Simulation summary

According to r²SCAN, MgMn2Ga2 in P4/mbm, tetragonal has a colour CIELAB (L*) of 82, a colour CIELAB (a*) of 1, a colour CIELAB (b*) of 8 and a colour CIELAB (C*) of 8. According to r²SCAN, Ca5Cu2Au in I4/mcm has a colour CIELAB (L*) of 86, a colour CIELAB (a*) of 0.00, a colour CIELAB (b*) of 5 and a colour CIELAB (C*) of 5. At the r²SCAN level, CaCoRhSi2 in I-4m2 shows a colour CIELAB (L*) of 73, a colour CIELAB (a*) of -1, a colour CIELAB (b*) of 4 and a colour CIELAB (C*) of 4. According to r²SCAN+rVV10, Sn4Te2SeS in P2/m, monoclinic has a colour CIELAB (L*) of 86, a colour CIELAB (a*) of 3, a colour CIELAB (b*) of 1 and a colour CIELAB (C*) of 3. According to r²SCAN+rVV10, Y6SiAs2Te3 in C2/m, monoclinic has a colour CIELAB (L*) of 62, a colour CIELAB (a*) of 1, a colour CIELAB (b*) of -1 and a colour CIELAB (C*) of 2. According to r²SCAN, W4SiB in P4/mcc has a colour CIELAB (L*) of 78, a colour CIELAB (a*) of -2, a colour CIELAB (b*) of 1 and a colour CIELAB (C*) of 3. At the r²SCAN+rVV10 level, Ba2Pt4Bi3Sb in P-4m2 shows a colour CIELAB (L*) of 74, a colour CIELAB (a*) of 5, a colour CIELAB (b*) of 7 and a colour CIELAB (C*) of 8. According to r²SCAN, CaRh2Al2 in P4/nmm, tetragonal has a colour CIELAB (L*) of 82, a colour CIELAB (a*) of 1, a colour CIELAB (b*) of 2 and a colour CIELAB (C*) of 3. According to r²SCAN, Y3RhPt2InGe2 in Amm2 has a colour CIELAB (L*) of 74, a colour CIELAB (a*) of 1, a colour CIELAB (b*) of 0.00 and a colour CIELAB (C*) of 1. At the r²SCAN level, Ca2Pt3AuSn4 in P-4m2, tetragonal shows a colour CIELAB (L*) of 83, a colour CIELAB (a*) of -4, a colour CIELAB (b*) of 12 and a colour CIELAB (C*) of 13. According to r²SCAN, Ba3Ga4Ge4 in C2/m has a colour CIELAB (L*) of 74, a colour CIELAB (a*) of 0.00, a colour CIELAB (b*) of 0.00 and a colour CIELAB (C*) of 0.00. According to r²SCAN, BaCa2MgRh in P4/mmm, tetragonal has a colour CIELAB (L*) of 75, a colour CIELAB (a*) of 0.00, a colour CIELAB (b*) of 2 and a colour CIELAB (C*) of 2.